r2SCAN+rVV10 with HSE06 band edges run on P63/mmc NiAs(10-10) on Fm-3m GeTe(110) (remark: this method failed a lab check: a barrier's change between two metals on one substrate) finished: electron Schottky barrier = 0.49 eV, hole Schottky barrier = -0.21 eV
r2SCAN+rVV10 with HSE06 band edges run on Pm-3m ScPd3(100) on Pnma CuSbS2(001) (remark: this method failed a lab check: a barrier's change between two metals on one substrate) finished: electron Schottky barrier = 0.75 eV, hole Schottky barrier = 0.89 eV
r2SCAN with HSE06 band edges run on interface between RhGa and 6H-SiC(0001) (remark: this method failed its lab check) finished: electron Schottky barrier = 1.45 eV, hole Schottky barrier = 1.45 eV
r2SCAN+rVV10 with HSE06 band edges run on Al(100)/WO3(001) interface (remark: this method failed a lab check: a barrier's change between two metals on one substrate) finished: electron Schottky barrier = -0.86 eV, hole Schottky barrier = 2.52 eV
r2SCAN with HSE06 band edges run on interface between WNi4 and Ge(100) (remark: this method failed its lab check) finished: electron Schottky barrier = 0.59 eV, hole Schottky barrier = 0.06 eV
r2SCAN with HSE06 band edges run on RhGe on SiGe(110) finished: electron Schottky barrier = 0.82 eV, hole Schottky barrier = 0.22 eV
r2SCAN with HSE06 band edges run on interface between Mo3P and AlAs(110) (remark: this method failed its lab check) finished: electron Schottky barrier = 0.98 eV, hole Schottky barrier = 1.01 eV
r2SCAN with hybrid band edges run on amorphous DyO0.91N0.39/GaN (remark: a learned potential made the glass; this method failed a lab check: barrier for electrons; 4f levels left out) finished: electron barrier from the semiconductor into the insulator = 0.576 eV
r2SCAN+rVV10 with HSE06 band edges run on Fd-3m Ti2C(110) on R-3m RbDyS2(10-14) (remark: this method failed a lab check: a barrier's change between two metals on one substrate; 4f levels left out) finished: electron Schottky barrier = 1.24 eV, hole Schottky barrier = 1.90 eV
r2SCAN with HSE06 band edges run on Pd3P on 4H-SiC(0001) (remark: this method failed its lab check) finished: electron Schottky barrier = 1.47 eV, hole Schottky barrier = 1.67 eV
r2SCAN with HSE06 band edges run on interface between LaSi2 and AlGaAs2(001) (remark: this method failed a lab check: a barrier's change between two contacts on one III–V crystal; this method failed a lab check: a barrier's change between two nitrides or other such compounds on Si or Ge) finished: electron Schottky barrier = 1.00 eV, hole Schottky barrier = 0.74 eV
r2SCAN with HSE06 band edges run on interface between NiAs2 and Si(111) (remark: this method failed its lab check) finished: electron Schottky barrier = 0.65 eV, hole Schottky barrier = 0.47 eV
r2SCAN with HSE06 band edges run on interface between PdTe and GaN(0001) (remark: this method failed its lab check) finished: electron Schottky barrier = 0.61 eV, hole Schottky barrier = 2.54 eV
r2SCAN with HSE06 band edges run on interface between Gd and SiGe(100) (remark: 4f levels left out) finished: electron Schottky barrier = 0.15 eV, hole Schottky barrier = 0.89 eV
r2SCAN+rVV10 with HSE06 band edges run on Cu15Si4(100)/CaIr2P2(10-10) interface (remark: this method failed a lab check: a barrier's change between two metals on one substrate) finished: electron Schottky barrier = 0.51 eV, hole Schottky barrier = 0.16 eV
r2SCAN+rVV10 with HSE06 band edges run on Co(0001)/M′-fergusonite-type YTaO4(010) finished: electron Schottky barrier = 1.19 eV
r2SCAN with HSE06 band edges run on interface between Ho and 6H-SiC(000-1) (remark: this method failed its lab check; 4f levels left out) finished: electron Schottky barrier = 1.92 eV, hole Schottky barrier = 0.99 eV
r2SCAN with HSE06 band edges run on interface between La2Ni3 and ZnO(10-10) (remark: this method failed its lab check) finished: electron Schottky barrier = -0.36 eV, hole Schottky barrier = 2.86 eV
r2SCAN with HSE06 band edges run on interface between Mg and AlGaSb2(110) (remark: this method failed a lab check: a barrier's change between two contacts on one III–V crystal; this method failed a lab check: a barrier's change between two nitrides or other such compounds on Si or Ge) finished: electron Schottky barrier = 0.42 eV, hole Schottky barrier = 0.42 eV
r2SCAN+rVV10 with HSE06 band edges run on Fm-3m HoTe(100) on I4/m Ga2Te5(121) (remark: this method failed a lab check: a barrier's change between two metals on one substrate; 4f levels left out) finished: electron Schottky barrier = 0.51 eV, hole Schottky barrier = 0.99 eV
r2SCAN with HSE06 band edges run on PtSn4 on AlGaSb2(110) (remark: this method failed its lab check) finished: electron Schottky barrier = 0.52 eV, hole Schottky barrier = 0.32 eV
r2SCAN+rVV10 with HSE06 band edges run on ThRh3(100)/Nd2O2Se(01-11) interface (remark: this method failed a lab check: a barrier's change between two metals on one substrate; 4f levels left out) finished: electron Schottky barrier = 1.13 eV, hole Schottky barrier = 1.85 eV
r2SCAN with HSE06 band edges run on interface between Er5Si3 and Si(100), with Ba segregated at the interface (remark: this method failed its lab check; 4f levels left out) finished: electron Schottky barrier = 0.39 eV, hole Schottky barrier = 0.73 eV
r2SCAN with HSE06 band edges run on interface between TiAl3 and 3C-SiC(100) (remark: this method failed its lab check) finished: electron Schottky barrier = 0.40 eV, hole Schottky barrier = 1.82 eV
r2SCAN with HSE06 band edges run on interface between Mo3Ga and diamond(100) (remark: this method failed its lab check) finished: electron Schottky barrier = 3.40 eV, hole Schottky barrier = 1.89 eV
r2SCAN with HSE06 band edges run on interface between Pd3Sn and ZnO(10-10) (remark: this method failed its lab check) finished: electron Schottky barrier = 0.03 eV, hole Schottky barrier = 2.47 eV
r2SCAN with HSE06 band edges run on interface between Ti4P3 and 6H-SiC(000-1) (remark: this method failed its lab check) finished: electron Schottky barrier = 0.97 eV, hole Schottky barrier = 1.94 eV
r2SCAN+rVV10 with HSE06 band edges run on Al3Sc(111)/orthorhombic perovskite-type LaScO3(100) finished: electron Schottky barrier = 1.89 eV
r2SCAN+rVV10 with HSE06 band edges run on tetragonal MoO2(100)/Na2S(110) interface (remark: this method failed a lab check: a barrier's change between two metals on one substrate) finished: electron Schottky barrier = 2.02 eV, hole Schottky barrier = 1.57 eV
r2SCAN+rVV10 with HSE06 band edges run on monolayer SnS on Al(100) (remark: this method failed a lab check: a barrier's change between two contacts, against spectra) finished: electron Schottky barrier = 0.954 eV, hole Schottky barrier = 1.184 eV
r2SCAN with HSE06 band edges run on interface between Rh2Sn and Si(111) (remark: this method failed its lab check) finished: electron Schottky barrier = 0.62 eV, hole Schottky barrier = 0.50 eV
r2SCAN with HSE06 band edges run on interface between Cu2As and diamond(111) (remark: this method failed its lab check) finished: electron Schottky barrier = 4.20 eV, hole Schottky barrier = 1.10 eV